First-principles data

formula & symmetry & functional & lattice thermal conductivity κ$_a$ at room temperature from r2SCAN BTE calculations [W m-1 K-1] & lattice thermal conductivity along the b axis at room temperature (BTE, r2SCAN) [W m-1 K-1] & phonon thermal conductivity along the c axis at room temperature from r2SCAN Boltzmann transport calculations [W m-1 K-1] & phonon mean free path at 50% cumulative lattice thermal conductivity at room temperature (BTE, r2SCAN) [nm] & isotope-pure κ$_{ph}$ at room temperature, averaged over directions (BTE, r2SCAN) [W m-1 K-1] & four-phonon scattering rate of heat-carrying phonons normalized to their total rate at room temperature (Boltzmann equation, r2SCAN functional) [%] & lab value \\
\hline
forsterite (Mg2SiO4) & Pnma & r²SCAN+rVV10 & 15.25 & 7.31 & 13.15 & 33.6 & 12.14 & 3.5 & thermal conductivity 5.573 W/(m K) (forsterite), thermal conductivity 5.13 W/(m K) (forsterite, 295 K) \\